Computed values

CaMn2O3 (P-3m1), (01-12) slab
functional: r²SCAN+U
surface energy: 0.74 J/m2

BiInSe3 (R3m)
functional: phonons at Γ and the response to a field (r²SCAN+rVV10)
static permittivity, as AMSET was given it: 38.6
polar phonon's effective energy: 20 meV

SmAcBe2O5 (C2)
functional: r2SCAN
volume: 11.4 Å³/atom

CuZnO2 (P4_2/mmc), temperature: 300
functional: Boltzmann equation in the hybrid HSE06
remark: without scattering by spins
mean lattice thermal conductivity in HSE06 at 300 K: 33.4 W/(m K)
lattice thermal conductivity in its worst direction at 300 K by the Boltzmann equation in HSE06: 16.73 W/(m K)
ratio of the best direction's lattice thermal conductivity to the worst's at 300 K by the Boltzmann equation in HSE06: 2.50

TiTa3N4 (Pm-3m)
functional: r2SCAN
root-mean-square Fermi velocity: 10.30 10⁵ m/s
plasma frequency along a: 10.41 eV
plasma frequency along b: 10.41 eV
plasma frequency along c: 10.41 eV

ScBeSi (P63/mmc), (10-11) surface
functional: r²SCAN+rVV10
surface energy: 1.97 J/m2

CuGe2P3 (Cc)
functional: HSE06
calculated band gap: 0.66 eV
expt.: CuGe2P3 (phase not stated): band gap = 0.9 eV (298 K)

NaNi4O8 (P6_3/mmc)
functional: r²SCAN+U, with independent particles
film's extinction coefficient k at 365 nm: 2.26
film's refractive index n at 365 nm: 2.32

Ba4In2Se5 (R-3m)
functional: r2SCAN
net magnetic moment: 0.00 μB/atom

LuScSbAs (R3m)
functional: r²SCAN+rVV10
shear modulus: 51 GPa
Young's modulus: 127 GPa

pyrochlore Y2Ge2O7
functional: DD-r²SCANH with spin-orbit coupling
excess of the least direct gap over the band gap by DD-r2SCANH: 0.09 eV

Sr2BiI (R-3m), temperature: 300
functional: r²SCAN+rVV10
lattice thermal conductivity in its best direction at 300 K by the Boltzmann equation in r2SCAN: 1.14 W/(m K)
mean lattice thermal conductivity with one isotope of each element at 300 K by the Boltzmann equation in r2SCAN: 1.05 W/(m K)
share of the heat-carrying phonons' scattering that is by four-phonon collisions at 300 K by the Boltzmann equation in r2SCAN: 16.4 %
free path beyond which half of the heat is carried at 300 K by the Boltzmann equation in r2SCAN: 14.6 nm
lattice thermal conductivity along a at 300 K by the Boltzmann equation in r2SCAN: 1.14 W/(m K)
lattice thermal conductivity along b at 300 K by the Boltzmann equation in r2SCAN: 1.14 W/(m K)

ZnGa2SnAs4 (I-4)
functional: HSE06
calculated least direct gap: 0.95 eV

YAlTiO5 (C2/c)
functional: at 0 K, the Pockels tensor
largest clamped Pockels coefficient r: 0.00 pm/V
largest clamped n³r over the permittivity along the field: 0.00 pm/V
clamped n³r in the best direction: 0.0 pm/V

Na2MnTiS4 (P2/m)
functional: r2SCAN
depth of absorption at 30.4 nm by TDDFT: 36.7 nm
depth of absorption at 58.4 nm by TDDFT: 18.1 nm
reflectance at 30.4 nm by TDDFT: 0.12 %
reflectance at 58.4 nm by TDDFT: 7.8 %

CaMgFe3Si3N8 (P-4)
functional: r2SCAN
remark: the magnetic order is undecided
largest atomic moment: 3.29 μB
magnetisation: 0.00 T
size of the spin polarisation at Fermi level: 0.00 %
lead of parallel spins over the best other order: -261 meV per magnetic atom